Computed values

According to MACE-MPA-0 (machine-learned potential), NiPtSe2 [Pnnm] (remark: doubtful: it relaxed to a cell whose proportions differ from the given one's by over 8%) has a lowest zone-centre optic mode frequency (negative when imaginary) of -70.57 cm-1.
According to DFT-PBEsol, rhombohedral USrO4 has a lowest zone-centre optic mode frequency (negative when imaginary) of 123.5 cm-1, an average high-frequency dielectric constant of 6.212, a zero-frequency electronic refractive index (directional average) of 2.492 and a birefringence (n_e − n_o) of -0.399.